DFT results

Calculations on a F interstitial in Zn2SnO4 (zinc orthostannate) in P4122 with DD-RSH-CAM (remark: the guest may have taken a host atom's site) yield a distance from the F atom to its nearest neighbour, Sn (charge +3) of 2.08 Å, a distance from the F atom to its nearest neighbour, Sn (charge +2) of 2.10 Å and a distance from the F atom to its nearest neighbour, Zn (charge +1) of 2.12 Å.